Au7P10I [P-31m] by r²SCAN shifted to the HSE06 gap -> theoretical offset of the absorption onset above the band gap 0.22 eV, E_onset (direct absorption, α = 10/μm) 1.71 eV, direct absorption coefficient at 589 nm 18 per μm, photovoltaic efficiency limit of a 0.5 μm film from direct optical transitions 24.9 %
rhombohedral Sr3GaN3 [R3m, no. 160] by r²SCAN shifted to the HSE06 gap -> theoretical offset of the absorption onset above the band gap 0.34 eV, E_onset (direct absorption, α = 10/μm) 3.33 eV, direct absorption coefficient at 589 nm 0.11 per μm, photovoltaic efficiency limit of a 0.5 μm film from direct optical transitions 14.9 %
trigonal SrCa2As2 [P-3m1, no. 164] by r²SCAN+rVV10 shifted to the HSE06 gap -> theoretical offset of the absorption onset above the band gap 0.27 eV, E_onset (direct absorption, α = 10/μm) 2.67 eV, direct absorption coefficient at 589 nm 0.00 per μm, photovoltaic efficiency limit of a 0.5 μm film from direct optical transitions 11.9 %
monoclinic LaUO2(CN2) [Cm, no. 8] by r²SCAN shifted to the HSE06 gap -> theoretical offset of the absorption onset above the band gap 0.06 eV, E_onset (direct absorption, α = 10/μm) 1.63 eV, direct absorption coefficient at 589 nm 21 per μm, photovoltaic efficiency limit of a 0.5 μm film from direct optical transitions 30.0 %
monoclinic MnTiS4 [P2/m, no. 10] by r²SCAN+rVV10 shifted to the HSE06 gap -> theoretical offset of the absorption onset above the band gap 0.52 eV, E_onset (direct absorption, α = 10/μm) 1.18 eV, direct absorption coefficient at 589 nm 30 per μm, photovoltaic efficiency limit of a 0.5 μm film from direct optical transitions 10.2 %
trigonal AgUI6 [P-31m, no. 162] by r²SCAN+rVV10 shifted to the HSE06 gap -> theoretical offset of the absorption onset above the band gap 0.11 eV, E_onset (direct absorption, α = 10/μm) 1.80 eV, direct absorption coefficient at 589 nm 7.8 per μm, photovoltaic efficiency limit of a 0.5 μm film from direct optical transitions 29.6 %
tetragonal Cs4US5 [I4, no. 79] by r²SCAN shifted to the HSE06 gap + spin-orbit coupling -> theoretical offset of the absorption onset above the band gap 0.13 eV, E_onset (direct absorption, α = 10/μm) 2.82 eV, direct absorption coefficient at 589 nm 0.00 per μm, photovoltaic efficiency limit of a 0.5 μm film from direct optical transitions 16.8 %
tetragonal BaAu2S2 [I4_1/amd, no. 141] by r²SCAN+rVV10 shifted to the HSE06 gap -> theoretical offset of the absorption onset above the band gap 0.08 eV, E_onset (direct absorption, α = 10/μm) 3.37 eV, direct absorption coefficient at 589 nm 0.00 per μm, photovoltaic efficiency limit of a 0.5 μm film from direct optical transitions 10.9 %
RbMnPS4 [I4/mcm] by r²SCAN+rVV10 shifted to the HSE06 gap -> theoretical offset of the absorption onset above the band gap 0.16 eV, E_onset (direct absorption, α = 10/μm) 4.38 eV, direct absorption coefficient at 589 nm 0.00 per μm, photovoltaic efficiency limit of a 0.5 μm film from direct optical transitions 6.4 %
tetragonal Hf3Ni4As4 [I-42m, no. 121] by r²SCAN shifted to the HSE06 gap -> theoretical offset of the absorption onset above the band gap 0.45 eV, E_onset (direct absorption, α = 10/μm) 1.60 eV, direct absorption coefficient at 589 nm 31 per μm, photovoltaic efficiency limit of a 0.5 μm film from direct optical transitions 17.1 %
Ba4InTe5 [I4] by r²SCAN+rVV10 shifted to the HSE06 gap -> theoretical offset of the absorption onset above the band gap 0.13 eV, E_onset (direct absorption, α = 10/μm) 0.59 eV, direct absorption coefficient at 589 nm 7.8 per μm, photovoltaic efficiency limit of a 0.5 μm film from direct optical transitions 7.8 %
monoclinic BiCuO2 [P2_1/m, no. 11] by r²SCAN+rVV10 shifted to the HSE06 gap -> theoretical offset of the absorption onset above the band gap 0.41 eV, E_onset (direct absorption, α = 10/μm) 2.92 eV, direct absorption coefficient at 589 nm 0.00 per μm, photovoltaic efficiency limit of a 0.5 μm film from direct optical transitions 13.6 %
monoclinic Cs2CeAg2Te4 [C2/m, no. 12] by r²SCAN+rVV10 shifted to the HSE06 gap -> theoretical offset of the absorption onset above the band gap 0.37 eV, E_onset (direct absorption, α = 10/μm) 1.64 eV, direct absorption coefficient at 589 nm 24 per μm, photovoltaic efficiency limit of a 0.5 μm film from direct optical transitions 16.3 %
monoclinic C8H8S4 [P2_1/c, no. 14] by r²SCAN+rVV10 shifted to the HSE06 gap -> theoretical offset of the absorption onset above the band gap 0.00 eV, E_onset (direct absorption, α = 10/μm) 2.80 eV, direct absorption coefficient at 589 nm 0.00 per μm, photovoltaic efficiency limit of a 0.5 μm film from direct optical transitions 9.7 %
BaAgCuS2 [Cmme] by r²SCAN shifted to the HSE06 gap -> theoretical offset of the absorption onset above the band gap 0.52 eV, E_onset (direct absorption, α = 10/μm) 3.11 eV, direct absorption coefficient at 589 nm 0.00 per μm, photovoltaic efficiency limit of a 0.5 μm film from direct optical transitions 9.4 %
rhombohedral Rb2CdSnBr6 [R-3, no. 148] by r²SCAN+rVV10 shifted to the HSE06 gap -> theoretical offset of the absorption onset above the band gap 0.66 eV, E_onset (direct absorption, α = 10/μm) 2.96 eV, direct absorption coefficient at 589 nm 0.00 per μm, photovoltaic efficiency limit of a 0.5 μm film from direct optical transitions 4.0 %
CsRbMoSeS2 [C2/m] by r²SCAN+rVV10 shifted to the HSE06 gap -> theoretical offset of the absorption onset above the band gap 0.04 eV, E_onset (direct absorption, α = 10/μm) 1.43 eV, direct absorption coefficient at 589 nm 2.5 per μm, photovoltaic efficiency limit of a 0.5 μm film from direct optical transitions 28.8 %
monoclinic Na3Bi2NpTe6 [C2/m, no. 12] by r²SCAN+rVV10 shifted to the HSE06 gap -> theoretical offset of the absorption onset above the band gap 0.23 eV, E_onset (direct absorption, α = 10/μm) 2.70 eV, direct absorption coefficient at 589 nm 0.00 per μm, photovoltaic efficiency limit of a 0.5 μm film from direct optical transitions 12.1 %
monoclinic Tl2YScTe4 [P2/m, no. 10] by r²SCAN+rVV10 shifted to the HSE06 gap -> theoretical offset of the absorption onset above the band gap 1.19 eV, E_onset (direct absorption, α = 10/μm) 2.34 eV, direct absorption coefficient at 589 nm 2.3 per μm, photovoltaic efficiency limit of a 0.5 μm film from direct optical transitions 6.9 %
rhombohedral Sr2Pt3O8 [R-3m, no. 166] by r²SCAN shifted to the HSE06 gap -> theoretical offset of the absorption onset above the band gap 0.69 eV, E_onset (direct absorption, α = 10/μm) 3.92 eV, direct absorption coefficient at 589 nm 0.00 per μm, photovoltaic efficiency limit of a 0.5 μm film from direct optical transitions 5.7 %
orthorhombic Ba3BiN2 [Cmcm, no. 63] by r²SCAN+rVV10 shifted to the HSE06 gap -> theoretical offset of the absorption onset above the band gap 0.32 eV, E_onset (direct absorption, α = 10/μm) 1.64 eV, direct absorption coefficient at 589 nm 15 per μm, photovoltaic efficiency limit of a 0.5 μm film from direct optical transitions 23.3 %
orthorhombic CsK2AlAs2 [Ibam, no. 72] by r²SCAN+rVV10 shifted to the HSE06 gap -> theoretical offset of the absorption onset above the band gap 0.38 eV, E_onset (direct absorption, α = 10/μm) 2.16 eV, direct absorption coefficient at 589 nm 8.6 per μm, photovoltaic efficiency limit of a 0.5 μm film from direct optical transitions 21.9 %
rhombohedral Pb4SnTeS4 [R3m, no. 160] by r²SCAN+rVV10 shifted to the HSE06 gap -> theoretical offset of the absorption onset above the band gap 0.16 eV, E_onset (direct absorption, α = 10/μm) 1.60 eV, direct absorption coefficient at 589 nm 31 per μm, photovoltaic efficiency limit of a 0.5 μm film from direct optical transitions 18.6 %
triclinic Rb2AgPSe4 [P-1, no. 2] by r²SCAN+rVV10 shifted to the HSE06 gap -> theoretical offset of the absorption onset above the band gap 0.23 eV, E_onset (direct absorption, α = 10/μm) 3.29 eV, direct absorption coefficient at 589 nm 0.00 per μm, photovoltaic efficiency limit of a 0.5 μm film from direct optical transitions 10.3 %